Simulation summary

[DFT-HSE06] rhombohedral CaRuPb2O6 (space group R3), R3 order with 43% unlike pairs (remark: doubtful: it includes the strain energy of another functional's geometry): relative energy vs. the R-3 ordering with 57% heteroatomic pairs = 15.26 meV per atom
[PET-MAD-S 1.6+D3(BJ) (machine-learned potential)] rhombohedral La2NiCdO6 (space group R-3), R-3 order with 50% unlike pairs: relative energy vs. the R-3 ordering with 57% heteroatomic pairs = 79.69 meV per atom